DFT results

Ta4Ni5Ir3 (C2/m) was studied in DFT (PBEsol), where its density of states within about 0.4 eV of the Fermi energy equals 0.831 states/eV per atom, its Hill shear modulus equals 107.9 GPa, its Young's modulus E in the Hill approximation equals 284.4 GPa, its ω_max(Γ) of the simulation cell equals 240.8 1/cm, its ΔE_mix vs. Cmmm TaIr₂ and Cmmm TaNi₂ equals 8.581 meV per atom and its Poisson's ratio (Hill) equals 0.318.

W₃SnSe₄Te₄ (Pmm2, no. 25) (on the lattice of W3VSe4Te4) was studied in rVV10, where its density of states within about 0.4 eV of the Fermi energy equals 0.422 states/eV per atom.